Compound; Symmetry; Case; Functional; Remark; Result
zinc-blende GaAs; F-43m; Bi on Ga's site, in its lowest form at each charge; r2SCAN; -; isotropic elastic dipole in charge state +1 with the Fermi level at the VBM (positive for lattice expansion) 10.2 eV
zinc-blende indium(III) phosphide; -; Fe dopant on an In site, lowest-energy structure taken separately for each charge; HSE06; -; isotropic elastic dipole in charge state -1 with the Fermi level at the VBM (positive for lattice expansion) -4.5 eV
zinc-blende ZnTe; -; Sn dopant on a Zn site, lowest-energy structure taken separately for each charge; HSE06; not checked against measurements; isotropic elastic dipole in charge state +1 with the Fermi level at the VBM (positive for lattice expansion) 7.6 eV
bcc iron; -; substitutional Cr dopant; PBEsol; the same calculation in RPBE missed its lab check; triply degenerate eigenvalue of the elastic dipole tensor (> 0 for dilatation of the crystal) 2.0 eV
sphalerite (zinc sulphide); -; interstitial Pd atom, at the energy minimum of the migration path; PBEsol; not checked against measurements; triply degenerate eigenvalue of the elastic dipole tensor (q = 0, > 0 for dilatation of the crystal) 4.9 eV
cubic calcium fluoride; -; interstitial He atom, at the energy minimum of the migration path; HSE06; not checked against measurements; triply degenerate eigenvalue of the elastic dipole tensor (q = 0, > 0 for dilatation of the crystal) 1.4 eV
cubic boron arsenide; F-43m; Bi dopant on a B site, lowest-energy structure taken separately for each charge; DD-r2SCAN; not checked against measurements; isotropic elastic dipole in charge state +1 with the Fermi level at the VBM (positive for lattice expansion) 26.4 eV
zinc-blende CdTe; F-43m; Ge on Cd's site, in its lowest form at each charge; r2SCAN; not checked against measurements; triply degenerate eigenvalue of the elastic dipole tensor (q = 0, > 0 for dilatation of the crystal) 1.7 eV
sphalerite zinc(II) selenide; -; Mn dopant on a Zn site, lowest-energy structure taken separately for each charge; DD-r2SCAN; not checked against measurements; triply degenerate eigenvalue of the elastic dipole tensor (q = 0, > 0 for dilatation of the crystal) 2.4 eV
zinc-blende gallium(III) phosphide; -; Mg dopant on a Ga site, lowest-energy structure taken separately for each charge; HSE06; not checked against measurements; isotropic elastic dipole in charge state -1 with the Fermi level at the VBM (positive for lattice expansion) 3.7 eV
carbon; Fd-3m; substitutional Fe dopant, lowest-energy structure taken separately for each charge; DD-r2SCAN; -; triply degenerate eigenvalue of the elastic dipole tensor (q = 0, > 0 for dilatation of the crystal) 22.9 eV
face-centered cubic cobalt; -; substitutional Y dopant; RPBE; this method missed its lab check; triply degenerate eigenvalue of the elastic dipole tensor (> 0 for dilatation of the crystal) 17.5 eV